DFT results

Q: What does r2SCAN give for an O atom (bonded to 2 In and 1 Ga; 2.39 Å from the defect) at an O vacancy (charge 0; the missing O was bonded to 3 In and 1 Ga; nearest metals In at 1.5 Å, In at 2.1 Å, In at 2.4 Å, Ga at 2.8 Å and In at 3.7 Å) in amorphous InGaZnO4 (cooled at 270 K/ps) (remark: not checked against measurements; a learned potential made the glass; with the core hole its sign may differ)?
A: The initial-state oxygen 1s core-electron binding energy minus its mean value in the film without defects is 0.43 eV and the O 1s binding energy shift without final-state effects, relative to the same atom in the absence of the defect is 0.20 eV.